{"compound": "low-density a-InGaZnO4 (ρ = 4.75 g/cm³)", "system": "H atom (neighbours Ga at 1.66 Å (which has 3 O), In at 1.98 Å (3 O); nearest O at 2.77 and 2.80 Å) at an O vacancy holding one H (charge 0; as H on metal; the missing O was bonded to 2 In and 1 Ga; nearest metals Ga at 1.8 Å, In at 2.0 Å, In at 3.0 Å, Zn at 3.1 Å and In at 3.8 Å)", "method": "DFT (r2SCAN)", "remark": "not checked against measurements; a learned potential made the glass; this form is never the stable one in HSE06", "¹H isotropic hyperfine coupling constant [MHz]": 4.7, "A_min(¹H) (hyperfine principal value of smallest magnitude) [MHz]": 3.0, "principal value of A(¹H) with the second-largest magnitude [MHz]": 3.1, "strongest principal hyperfine coupling to the hydrogen-1 nucleus [MHz]": 8.0}